| Formula | Space group | System | Functional | Remark | Result |
|---|---|---|---|---|---|
| hexagonal Ag3Ni2Y3 | P-62m | -1% equibiaxial strain in (0001) | r2SCAN meta-GGA | - | E_strain 1.465 meV atom⁻¹; average in-plane stress (σxx + σyy)/2 (tensile > 0) -1.216 GPa |
| cubic Cu3W | Fm-3m | (001) plane strained biaxially by -3.6%, remaining dimensions unchanged | EAM (force field) | - | E_strain 34.49 meV atom⁻¹; average in-plane stress (σxx + σyy)/2 (tensile > 0) -12.22 GPa |
| tetragonal Pd2USi2 | I4/mmm | +2.4% equibiaxial strain in (001) | MACE-MPA-0 (machine-learned potential) | - | E_strain 7.919 meV atom⁻¹; average in-plane stress (σxx + σyy)/2 (tensile > 0) 2.960 GPa |
| Ruddlesden-Popper Ba2ZrO4 | I4/mmm | +4.5% shear strain between [001] and [100] | rigid-ion Morse (force field) | - | E_strain 3.190 meV atom⁻¹; shear stress σs 1.334 GPa |
| Co4Pd3Ni3 | P3m1 | +2% uniaxial strain along [11-20], other dimensions held | EAM (force field) | - | E_strain 3.562 meV atom⁻¹; axial stress under uniaxial loading (tensile positive) 4.449 GPa |
| Sr2Cu2O5 | Pbam | +2.4% uniaxial strain along [100] | HSEsol | - | E_strain 2.936 meV atom⁻¹; axial stress under uniaxial loading (tensile positive) 3.236 GPa |
| tetragonal SnMn2YSi | I4mm | uniaxial strain ∥ [110]: +2%, transverse dimensions constant | PET-OMat-S (machine-learned potential) | - | E_strain 4.077 meV atom⁻¹; axial stress under uniaxial loading (tensile positive) 3.441 GPa |
| Ti3Cu4 | I4/mmm | -1.5% uniaxial strain along [110] | PET-OMat-S (machine-learned potential) | - | E_strain 2.045 meV atom⁻¹; axial stress under uniaxial loading (tensile positive) -3.045 GPa |
| tetragonal CuAg7 | P4/mmm | -1% equibiaxial strain in (110) | MACE-MPA-0 (machine-learned potential) | - | E_strain 0.907 meV atom⁻¹; average in-plane stress (σxx + σyy)/2 (tensile > 0) -0.876 GPa |
| cubic W5V3 | Im-3m | uniaxially strained by -2.4% along [111] | r2SCAN meta-GGA | doubtful | E_strain 8.720 meV atom⁻¹ |
| orthorhombic Au2NiCo3Mn2N | Fmm2 | -1.5% equibiaxial strain in (001) | MACE-MPA-0 (machine-learned potential) | - | E_strain 4.105 meV atom⁻¹; average in-plane stress (σxx + σyy)/2 (tensile > 0) -3.680 GPa |
| tetragonal Zn4Rh8CdMgSi2 | I4/mmm | sheared by +3% between the [001] and [100] axes | PET-OMAD-S (machine-learned potential) | - | E_strain 3.942 meV atom⁻¹; shear stress σs 3.123 GPa |